LiAm2RuO6 (P21/c)
functional: r²SCAN
avg. Bader vol. (Li): 2.9 Å3
avg. Bader vol. (Am): 16.3 Å3
avg. Bader vol. (Ru): 9.8 Å3
avg. Bader vol. (O): 12.0 Å3

hcp Mg
functional: r²SCAN
avg. Bader vol. (Mg): 17.9 Å3

Pd12Al3Bi (P4/mmm)
functional: r²SCAN
avg. Bader vol. (Pd): 16.9 Å3
avg. Bader vol. (Al): 7.4 Å3
avg. Bader vol. (Bi): 18.2 Å3

Mo4WV (Cmmm, #65)
functional: r²SCAN
avg. Bader vol. (V): 10.6 Å3
avg. Bader vol. (W): 17.3 Å3
avg. Bader vol. (Mo): 16.0 Å3

AgSrBa2 (P4mm, #99)
functional: r²SCAN
avg. Bader vol. (Ba): 50.6 Å3
avg. Bader vol. (Sr): 37.6 Å3
avg. Bader vol. (Ag): 46.5 Å3

HgSe (P6_3/m, #176)
functional: r2SCAN+rVV10
avg. Bader vol. (Hg): 29.1 Å3
avg. Bader vol. (Se): 32.5 Å3

Fe17Y2C2 (C2/m, #12)
functional: r²SCAN
avg. Bader vol. (Y): 14.3 Å3
avg. Bader vol. (Fe): 12.9 Å3
avg. Bader vol. (C): 10.7 Å3

Ag4Zn5Al2 (P2/m)
functional: r²SCAN
avg. Bader vol. (Ag): 19.3 Å3
avg. Bader vol. (Zn): 15.7 Å3
avg. Bader vol. (Al): 12.2 Å3

Ga2FeLa2Ge4 (I4/mmm, #139)
functional: r²SCAN
avg. Bader vol. (La): 21.6 Å3
avg. Bader vol. (Fe): 14.1 Å3
avg. Bader vol. (Ga): 18.8 Å3
avg. Bader vol. (Ge): 21.6 Å3

MoW6V (P4/mmm, #123)
functional: r²SCAN
avg. Bader vol. (V): 10.1 Å3
avg. Bader vol. (W): 16.6 Å3
avg. Bader vol. (Mo): 14.5 Å3

PdMgCe (P-62m, #189)
functional: r²SCAN
avg. Bader vol. (Ce): 23.8 Å3
avg. Bader vol. (Mg): 9.2 Å3
avg. Bader vol. (Pd): 36.8 Å3

Mg3CuZn2 (Cmmm)
functional: r²SCAN
avg. Bader vol. (Mg): 6.2 Å3
avg. Bader vol. (Cu): 26.9 Å3
avg. Bader vol. (Zn): 26.9 Å3

Cu3SbF12 (Im-3m)
functional: r²SCAN
avg. Bader vol. (Cu): 8.0 Å3
avg. Bader vol. (Sb): 8.0 Å3
avg. Bader vol. (F): 15.1 Å3

Sr6AuSn2 (P21/c)
functional: r²SCAN
avg. Bader vol. (Sr): 29.6 Å3
avg. Bader vol. (Au): 47.8 Å3
avg. Bader vol. (Sn): 70.8 Å3

Ti3MnGa2C2 (P3m1)
functional: r²SCAN
avg. Bader vol. (Ti): 9.6 Å3
avg. Bader vol. (Mn): 10.3 Å3
avg. Bader vol. (Ga): 20.5 Å3
avg. Bader vol. (C): 12.0 Å3

Sn2Hg2Rb3Cs (Pm, #6)
functional: r²SCAN
avg. Bader vol. (Cs): 44.2 Å3
avg. Bader vol. (Rb): 34.9 Å3
avg. Bader vol. (Hg): 43.0 Å3
avg. Bader vol. (Sn): 55.0 Å3